r²SCAN+rVV10 run on HfSiO₄(101) with an Ir(100) overlayer (remark: this method failed a lab check: work of separation) finished: W_sep = 1.61 J m-2
r²SCAN+rVV10 run on La₂GeI₂(0001) with a MgSe(100) overlayer, coincidence cell 2 finished: W_sep = 0.246 J m-2, shortest interfacial contact distance = 3.50 angstrom, dipole-induced potential shift at the interface = 0.177 eV
r²SCAN+rVV10 run on SrN₆(001) with an Ag₂F(10-10) overlayer (remark: this method failed a lab check: work of separation) finished: W_sep = 0.793 J m-2
r²SCAN+rVV10 run on P-3m1 SnS2(0001) on Pa-3 MgSe2(110) finished: W_sep = 0.260 J m-2, shortest interfacial contact distance = 2.79 angstrom, dipole-induced potential shift at the interface = 0.0446 eV
r²SCAN+rVV10 run on cubic HfO₂(111) with an YPO₄(100) overlayer finished: W_sep = 1.48 J m-2, shortest interfacial contact distance = 2.12 angstrom, dipole-induced potential shift at the interface = 0.324 eV
r²SCAN+rVV10 run on CaBr₂(100) with a NaF(100) overlayer, coincidence cell 3 finished: W_sep = 0.108 J m-2, shortest interfacial contact distance = 3.27 angstrom, dipole-induced potential shift at the interface = -0.757 eV
r²SCAN+rVV10 run on AlNbO₄(001) with a MgTi₂O₅(023) overlayer finished: W_sep = 1.63 J m-2, shortest interfacial contact distance = 1.96 angstrom, dipole-induced potential shift at the interface = -0.623 eV
r²SCAN+rVV10 run on CaCN₂(01-12) with a Ca₃PN(110) overlayer finished: W_sep = 0.732 J m-2, shortest interfacial contact distance = 2.46 angstrom, dipole-induced potential shift at the interface = -0.191 eV